DFT results

We ran DD-r2SCAN on interstitial Ru in monoclinic HfO2 (P21/c) (net spin 1 μB at charge +3 and 2 μB at charge +2) (remark: the spin is unsure) and found that its mass-weighted displacement ΔQ between charge states +3 and +2 is 4.02 amu^½ Å and its ΔR_max between charge states +3 and +2 is 0.47 Å.

When interstitial Ni in Pb2ZrTiO6 (R3m) is calculated with DD-RSH-CAM (remark: a lower state may be missing; less sure for a partly filled d or f shell; this method missed its lab check), the (2+/+) CTL above the VBM is 3.47 eV and the (2+/+) CTL below the CBM is 0.92 eV.

We ran rev-vdW-DF2 on a 2-atom Ru cluster on Si(111), with one CH3 on each top Si atom (lowest form found, unreacted with the surface) (remark: the same calculation in r2SCAN+rVV10 missed its lab check; may include a change of the surface itself; an atom lies within the surface; includes the cost of raising sunken adatoms to the surface; a much lower form may have been missed; rests on an intact structure that is metastable against reacting with the surface) and found that its Eb/n relative to isolated adatoms (positive = attractive) is -2.97 eV and its single-atom removal energy, referenced to an isolated adatom on the surface is -5.94 eV.

We ran r2SCAN+rVV10//rev-vdW-DF2 on the reaction CH3CH(CH3)OH* → CH3CH(CH2)OH* + H* on Cu(111) (remark: the same calculation in rev-vdW-DF2 missed its lab check) and found that its activation energy from the adsorbed reactant is 1.39 eV and its ETS relative to the gas-phase reactant is 0.67 eV.

We ran PBEsol on HSE06 geometries on a complex of tin substituting for silicon and a vacancy on the oxygen sublattice in α-quartz SiO2 (P3221) (charge +1, spin 1/2, about C1 symmetry, nucleus: Si with 4 O at 1.58 to 1.81 Å, part of the defect, 4.13 Å from the atom with the most spin) (remark: this charge is never the stable one; the isotropic part lacks core polarization) and found that its Si-29 contact hyperfine constant is 0.32 MHz and its axial component b of the ²⁹Si hyperfine tensor (A∥ = a + 2b) is -0.32 MHz.

We ran r2SCAN on molybdenum in an interstitial position in B-Nb2O5 and found that its Bader charge on Mo for defect charge state q = +6 is 2.88 e, its Bader charge on Mo for defect charge state q = +1 is 1.74 e and its Bader charge on Mo for defect charge state q = 0 is 1.55 e.

When Hf0.5Zr0.5O2:La (Pca2₁, 6.25% cation-site substitution, 1.56% of O sites vacant for charge balance) ((111)-oriented film at +3% biaxial strain, single Hf15Zr15La2O63 special quasirandom structure) is calculated with r2SCAN+rVV10, the volume per cation is 35.27 Å3, the mean polar shift of the anions from ideal fluorite positions is 0.234 Å and the σ∥ (mean in-plane stress, tensile positive) is 7.8 GPa.

We ran r2SCAN on an O atom (bonded to 1 In, 1 Ga and 1 Zn; to 1 In, 1 Ga and 2 Zn without the defect; 3.05 Å from the defect) at an O vacancy (charge +2; the missing O was bonded to 1 In, 2 Ga and 1 Zn; nearest metals Ga at 2.1 Å, Ga at 2.2 Å, In at 2.7 Å, Ga at 3.0 Å and Zn at 3.1 Å) in amorphous phase of In-Ga-Zn-O with 2:1:1 cation stoichiometry (remark: not checked against measurements; a learned potential made the glass; includes a lasting rearrangement of the glass; without the cell's charged background, about 0.2 eV higher per unit of positive charge; with the core hole its sign may differ) and found that its initial-state O 1s core-level shift (CLS) from the mean O binding energy in the defect-free film is 0.21 eV and its initial-state chemical shift of the O 1s XPS binding energy from the same atom's defect-free value is -0.09 eV.